First-principles data

Within LAK ΔSCF on r2SCAN geometries, a random atom in a-InGaZnO$_4$ (cooling rate 3 K/ps) (without defects) (remark: not checked against measurements; a learned potential made the glass) is found to have a core-level O 1s binding-energy shift (relative to its element's mean in the defect-free film, mean over the 3 sites where it's bonded to 1 Ga and 3 Zn) of 0.12 eV, a core-level O 1s binding-energy shift (relative to its element's mean in the defect-free film, mean over the 5 sites where it's bonded to 2 In and 1 Ga) of -0.29 eV, a core-level O 1s binding-energy shift (relative to its element's mean in the defect-free film, mean over the 4 sites where it's bonded to 2 In, 1 Ga and 1 Zn) of -0.14 eV, a core-level O 1s binding-energy shift (relative to its element's mean in the defect-free film, mean over the 3 sites where it's bonded to 3 In and 1 Ga) of 0.12 eV, a core-level O 1s binding-energy shift (relative to its element's mean in the defect-free film, mean over the 6 sites where it's bonded to 1 In and 2 Ga) of 0.21 eV and a core-level O 1s binding-energy shift (relative to its element's mean in the defect-free film, mean over the 6 sites where it's bonded to 1 In, 1 Ga and 1 Zn) of -0.14 eV.

Within r2SCAN ΔSCF on r2SCAN+rVV10 geometries, an O atom (in CH2O2; bonded to C, and to Si of the surface; accepting an H bond from O) of reacted HCOOH (turned into C2H5O2 (with CH3 from the slab, on Si)) on TMS-functionalized α-cristobalite SiO$_2$(101) with 2.4 O-TMS and 2.4 OH per nm² (at a coverage of 0.61/nm²) (remark: not checked against measurements; one of several forms of this termination; other products may be lower) is found to have a core-level O 1s binding-energy shift (relative to O bonded to C in gaseous HCOOH) of -1.87 eV, an initial-state part of the O 1s shift (relative to O bonded to C in gaseous HCOOH) of -0.20 eV and a final-state (screening) part of the O 1s shift (relative to O bonded to C in gaseous HCOOH) of -1.67 eV.